{"formula": "F on O's site in amorphous InGaZnO4", "case": "at an O site originally bonded to Ga at 1.81 Å, Zn at 2.00 Å, In at 2.10 Å", "xc": "HISS", "remark": "a learned potential made the glass; not checked against measurements; one site in one model; includes a lasting rearrangement of the glass", "charge-state transition level (1+/1−) under the CBM [eV]": -0.45}
{"formula": "amorphous SiO2 with 4.1 OH/nm²", "case": "reaction GeH4 → GeH3* + H* (with the H going to the surface's O, opening one of the surface's Si-O bonds), 1.45 nm² surface unit cell, gas-phase pressure of 10 Pa", "xc": "transition-state theory on optB88-vdW//r2SCAN+rVV10", "remark": "r2SCAN+rVV10 missed its lab check on sticking probabilities; one patch of a glass that a learned potential made; the product can fall back, so it assumes a further step that takes 1 s; the reference surface relaxed to a lower form; the slab has a lower form; with estimated vibrations", "base-10 logarithm of the per-site net rate in s⁻¹ at 150 °C, assuming no competing reactions": -22.9, "base-10 logarithm of the per-site net rate in s⁻¹ at 250 °C, assuming no competing reactions": -18.3, "base-10 logarithm of the per-site net rate in s⁻¹ at 350 °C, assuming no competing reactions": -16.5, "base-10 logarithm of the per-site net rate in s⁻¹ at 450 °C, assuming no competing reactions": -16.0}